Calculated properties

•N≡Ga3 dangling bond with an added F, near the interface of Si$_3$N$_4$ on polar-face Al$_{0.25}$Ga$_{0.75}$N, 1.0 Å from the Si$_3$N$_4$/N-face Al$_{0.25}$Ga$_{0.75}$N(000$\bar{1}$) interface (interface 2), on the Al$_{0.25}$Ga$_{0.75}$N side / r2SCAN (remark: one site in one model; the site was built around H, so may be tight; a lower structure may be missing; the passivant doesn't stay bonded at the defect; the defect moves or rebonds away from this site; its depth differs with its charge; not checked against measurements) / passivation energy referenced to molecular F$_2$ (negative = exothermic, E$_F$ at mid-gap of Al$_{0.25}$Ga$_{0.75}$N) -1.90 eV / passivation energy using HF, liberating 1/2 H$_2$, negative when exothermic, with E$_F$ at gap centre of Al$_{0.25}$Ga$_{0.75}$N 0.91 eV
F added to a threefold-coordinated C atom (bonded to three Si) near the interface of SiO$_2$ with the polar surfaces of 4H-SiC (model 3), interface 2 (SiO$_2$ on the carbon face, (000$\bar{1}$), of 4H-SiC), 0.9 Å into the 4H-SiC / HSE06 (remark: one site in one model; the site was built around H, so may be tight; a lower structure may be missing; not checked against measurements) / ΔE$_{rxn}$ of passivation by atom exchange with molecular F$_2$ (< 0 if exothermic, mid-gap Fermi level in 4H-SiC) -2.63 eV / passivation energy E$_{pass}$ (HF in, 1/2 H$_2$ out, negative = exothermic) at midgap Fermi level of 4H-SiC 0.27 eV
near-interface V_O–F complex for HfO$_2$/SiO$_2$ on Si(001) in model 2, 0.0 Å into the silicon from its upper (001) interface with SiO$_2$ (interface 1) / HISS (remark: one site in one model; not checked against measurements) / reaction energy ΔE for passivation with a reservoir of F$_2$ molecules (Fermi level in the middle of the silicon band gap, negative when exothermic) -3.90 eV / passivation energy with HF, releasing 1/2 H$_2$ (negative if exothermic, Fermi level at Si midgap) -0.86 eV